Formula	Symmetry	System	Theory	Remark	Result
Sr₂Ir₂Si	C2/c, No. 15	-	vdW-DF-cx	-	density of states within about 0.2 eV of the Fermi energy 0.356 states/eV per atom
Co₄AgSe₈	F4̄3m, No. 216	(001) facet, 5.0 Å film	r2SCAN+rVV10	-	density of states within about 0.2 eV of the Fermi energy 0.889 states/eV per atom
NbW₂Mo	Fm3̄m, No. 225	(110) facet, 6.7 Å film	HSE	-	density of states within about 0.2 eV of the Fermi energy 0.857 states/eV per atom
HfGa2-type TiAl₂	-	(001) facet, 18.1 Å film	r²SCAN	-	density of states within about 0.2 eV of the Fermi energy 0.408 states/eV per atom
Cu2Al	-	(001) film, about 11 Å thick, with Sn for the outermost Al	LDA (VWN)	-	density of states within about 0.2 eV of the Fermi energy 0.334 states/eV per atom
Ba3Ca	P4/mmm	(110) surface, 10.1 Å film	r²SCAN	-	density of states within about 0.2 eV of the Fermi energy 1.493 states/eV per atom
SrMnNiGe2	I-4m2	(100) surface, 8.3 Å film	HSE	-	density of states within about 0.2 eV of the Fermi energy 0.276 states/eV per atom; electron spin polarization in an energy window around EF 47.55 %; maximum site-projected spin moment 3.965 Bohr magnetons
Sc₂CoSi₂	P4/mbm, No. 127	-	r2SCAN-L	-	density of states within about 0.2 eV of the Fermi energy 0.722 states/eV per atom
Sc5ZrRh6	Cmmm	(010) surface, 20.2 Å film	r2SCAN+rVV10	-	density of states within about 0.2 eV of the Fermi energy 0.542 states/eV per atom
Nb4InC2Se	P-6m2	(11-20) surface, 6.5 Å film	HSEsol	-	density of states within about 0.2 eV of the Fermi energy 0.496 states/eV per atom
schreibersite (Fe₂NiP)	-	(100) facet, 8.9 Å film	GGA-PBEsol	-	density of states within about 0.2 eV of the Fermi energy 0.887 states/eV per atom; electron spin polarization in an energy window around EF -34.69 %; maximum site-projected spin moment 2.671 Bohr magnetons
ZrRuIn	Cmcm, No. 63	(010) facet, 11.8 Å film	r²SCAN	-	density of states within about 0.2 eV of the Fermi energy 0.803 states/eV per atom
Ir₃Co	Imm2, No. 44	(100) facet, 4.0 Å film	HSE	-	density of states within about 0.2 eV of the Fermi energy 0.463 states/eV per atom; electron spin polarization in an energy window around EF 10.55 %; maximum site-projected spin moment 2.420 Bohr magnetons
AuIn2Sn2Sb	R-3m	(10-10) surface, 9.2 Å film	r²SCAN	-	density of states within about 0.2 eV of the Fermi energy 0.378 states/eV per atom
InAl8	I4/mmm	(001) surface, 8.0 Å film	GGA-PBEsol	doubtful	density of states within about 0.2 eV of the Fermi energy 0.502 states/eV per atom
La₅GaSe₄	I4/m, No. 87	(100) facet, 14.4 Å film	r2SCAN+D4	-	density of states within about 0.2 eV of the Fermi energy 0.496 states/eV per atom
La₂Au₄Ag₃	-	thin film exposing the (001) face, about 7 Å thick (on the ordered crystal's own axes), with Pt for the outermost Au	vdW-DF3-opt1	doubtful	density of states within about 0.2 eV of the Fermi energy 0.524 states/eV per atom
Ca₂Zn₃Ge	Pmc2₁, No. 26	(110) facet, 7.6 Å film	LDA	-	density of states within about 0.2 eV of the Fermi energy 0.596 states/eV per atom
V₂Ir₃Al	P4/mmm, No. 123	-	rMS-RPBEl	-	density of states within about 0.2 eV of the Fermi energy 0.763 states/eV per atom
Co₂Pt	-	thin film exposing the (001) face, about 11 Å thick, with Ni for the outermost Co	HSE	-	density of states within about 0.2 eV of the Fermi energy 0.308 states/eV per atom; electron spin polarization in an energy window around EF -31.63 %; maximum site-projected spin moment 2.240 Bohr magnetons
FeNi₅	Cmmm, No. 65	(010) facet, 5.2 Å film	HSEsol	doubtful	density of states within about 0.2 eV of the Fermi energy 0.290 states/eV per atom; electron spin polarization in an energy window around EF -31.58 %
Fe₂Pt	-	thin film exposing the (001) face, about 11 Å thick, with Co for the outermost Fe	HSE	-	density of states within about 0.2 eV of the Fermi energy 0.315 states/eV per atom; electron spin polarization in an energy window around EF -21.14 %; maximum site-projected spin moment 3.417 Bohr magnetons
SrRhSn	P4/nmm, No. 129	(100) facet, 13.4 Å film	HSEsol	-	density of states within about 0.2 eV of the Fermi energy 0.430 states/eV per atom
Ti3MoRh2	P4/mmm	(110) surface, 8.8 Å film	r²SCAN	-	density of states within about 0.2 eV of the Fermi energy 0.805 states/eV per atom
ZrTi₃Ge₂	I4mm, No. 107	(100) facet, 5.6 Å film	HSE	-	density of states within about 0.2 eV of the Fermi energy 0.768 states/eV per atom
BaNiZnAs₂	I4̄m2, No. 119	(100) facet, 4.1 Å film	r²SCAN	-	density of states within about 0.2 eV of the Fermi energy 0.771 states/eV per atom
HfAuIn	Cmcm	(001) surface, 5.1 Å film	rev-vdW-DF2	-	density of states within about 0.2 eV of the Fermi energy 0.784 states/eV per atom
Ti₃Ir₂Pd	P4/mmm, No. 123	(101) facet, 11.1 Å film	LDA	-	density of states within about 0.2 eV of the Fermi energy 0.975 states/eV per atom
Mg₃La	P6₃/mmc, No. 194	(0001) facet, 7.9 Å film	GGA-PBEsol	doubtful	density of states within about 0.2 eV of the Fermi energy 0.899 states/eV per atom
In2Se	P-3m1	-	LDA	-	density of states within about 0.2 eV of the Fermi energy 0.299 states/eV per atom; average Fermi velocity 8.286 10⁵ m/s
LiMoOsAl	F-43m	(110) surface, 4.3 Å film	GGA-PBEsol	-	density of states within about 0.2 eV of the Fermi energy 1.004 states/eV per atom
UOs₂	P6₃/mmc, No. 194	(101̄0) facet, 9.3 Å film	BEEF-vdW	-	density of states within about 0.2 eV of the Fermi energy 2.139 states/eV per atom